Calculated properties

compound  space group  case  method  conduction band minimum below the vacuum level [eV]
SnGe2 (tin germanide)  P-3m1  (11-20) facet, 8.6 Å slab, dangling bonds saturated with H  DFT-LDA  3.7